Computed values

crystal, functional, remark, result
SiGe with a ZrO₁.₂₂N₀.₅₂ overlayer, r2SCAN with hybrid band edges, a learned potential made the glass; this method failed its lab check, conduction band offset of ZrO1.22N0.52 with respect to SiGe 1.036 eV; valence band offset of SiGe with respect to ZrO1.22N0.52 2.025 eV
Fm-3m ThSe(100) on C2/m Y2Si2O7(110), r2SCAN+rVV10, -, minimum interfacial distance 2.44 Å; dipole-induced potential shift at the interface 0.10 eV